r2SCAN meta-GGA gives Sr2Pd3Sn4 (Fmmm) a principal EFG component V<sub>zz</sub> at the Sr site of 3.94 ×10²¹ V/m², an electric field gradient asymmetry η at the strontium nucleus of 0.61, a Sr quadrupolar coupling constant C<sub>Q</sub> (absolute value) of 29.1 MHz, a position of the highest-frequency peak in the strontium NQR spectrum of 4.70 MHz, a principal EFG component V<sub>zz</sub> at the Sn site of -15.8 ×10²¹ V/m² and an electric field gradient asymmetry η at the tin nucleus of 0.22.